First-principles data

formula	symmetry	system	method	remark	result
amorphous In-Ga-Zn oxide (In:Ga:Zn = 3:1:1)	-	O atom (bonded to 2 In and 2 Zn; 3.68 Å from the defect) at interstitial H (charge +1; as a hydroxyl; nearest metals Zn at 2.3 Å, In at 2.6 Å, In at 2.6 Å, In at 2.6 Å and In at 3.0 Å)	r²SCAN	such values missed their lab check; a learned potential made the glass; the structure isn't a minimum in HSE06; includes a lasting rearrangement of the glass	¹⁷O C_Q 2.30 MHz; asymmetry parameter η of the electric field gradient tensor 0.78
SiH2Br* → SiHBr* + H* on the Sc/Si-terminated ScSi(010) surface (lattice constants c < a < b)	-	-	harmonic transition-state theory on RPBE//rev-vdW-DF2	a bond is so stretched that an adsorbate may be little more than its pieces; the saddle has no imaginary mode on a rigid slab	log10 k_f(200 °C) in s⁻¹ 6.4; log10 k_f(300 °C) in s⁻¹ 7.4; log10 k_f(400 °C) in s⁻¹ 8.1
tetragonal strontium titanate	#140	Cr-for-Ti substitution (Cr_Ti), μ_tot(q = +2) = 0 μB, μ_tot(q = +1) = 1 μB	r²SCAN	the same atoms are lower as another defect; depends on the cell's size; may include a distortion of the host itself; such values missed their lab check	lattice relaxation energy in charge state +2, starting from the relaxed structure of charge state +1 0.77 eV; Huang–Rhys factor in charge state +2, starting from the geometry of charge state +1 19; effective vibrational energy ħΩ of the charge +2 state along the +2/+1 configuration coordinate 30 meV; lattice relaxation energy in charge state +1, starting from the relaxed structure of charge state +2 0.84 eV; Huang–Rhys factor in charge state +1, starting from the geometry of charge state +2 22; effective vibrational energy ħΩ of the charge +1 state along the +2/+1 configuration coordinate 28 meV
Pt(111), with a quarter layer of O in fcc hollows (2×2)	-	recoil ejection of O from the surface, outermost O atom with 3 O-Pt bonds to the surface, recoil along the outward surface normal, 1.07 nm² cell, 0 K	r²SCAN	-	mean length of its O–Pt bonds with the surface prior to the kick 2.02 Å; pre-kick Bader charge of the kicked O -0.70 e; mean partial charge from Bader analysis on the platinum attached to it before momentum transfer 0.23 e
MgZn7Se8	F-43m	Sn on Se's site, an ordered alloy, on the 16e site with 4 Zn neighbours at a mean 2.47 Å	DD-RSH-CAM	a further charge may be stable	highest stable charge state 4 e; lowest thermodynamically stable charge state -2 e
amorphous 1:2:1 indium-gallium-zinc oxide	-	Ga atom (bonded to 4 O; to 5 O without the defect; 2.13 Å from the defect) at an O vacancy (charge +2; the missing O was bonded to 2 In, 1 Ga and 1 Zn; nearest metals Ga at 2.1 Å, In at 2.3 Å, Zn at 2.6 Å, In at 3.1 Å and Zn at 3.3 Å)	LAK on r2SCAN geometries	such values missed their lab check; a learned potential made the glass	⁷¹Ga C_Q -18.4 MHz
hexagonal lanthanum oxide	-	Sn-for-La substitution (Sn_La), charge 0, spin 1/2, about C3v symmetry, nucleus: La with 7 O at 2.38 to 2.76 Å, 5.33 Å from the atom with the most spin, mean of 3 alike	DD-PBE0 on HSE06 geometries	this charge is never the stable one; the isotropic part lacks core polarization	isotropic part of the ¹³⁹La hyperfine tensor 7.81 MHz; axial component T of the ¹³⁹La A-tensor (A∥ = a_iso + 2T) 0.17 MHz
bare (0001)-oriented Ru	-	band of the antisymmetric C-H stretch of CH3 bonded to C (3 modes per cell) at the reacting site after the step AlMe2(OiPr) → AlMe(OiPr)* + Me*, cell area 1.0 nm²	r2SCAN+rVV10	such values missed their lab check in r2SCAN+rVV10; the product may have lower forms	ν̃_harm of the band's lowest-wavenumber component 3093 1/cm; upper end of the band's harmonic frequency range 3106 1/cm